Calculated properties

HCl-covered hydroxylated monoclinic HfO<sub>2</sub>(-111) (terminal OH 2.3 nm⁻², bridging OH 2.3 nm⁻², HCl 4.6 nm⁻²), 1.31 nm² supercell by r2SCAN+rVV10 (remark: from a provisional projection) => initial-state average ICOHP of the back bonds to Hf left unbroken, for surface O that gains 1 added H neighbours -4.65 eV, average O-Hf back-bond ICOHP after surface modification (unbroken bonds, surface O with 1 added H) -3.38 eV